Simulation summary

ZrIn3 (#221); DFT (r2SCAN); Zr 4d PDOS at E_F (states/eV/Zr atom) 0.84; In 5s PDOS at E_F (states/eV/In atom) 0.12; In 5p PDOS at E_F (states/eV/In atom) 0.21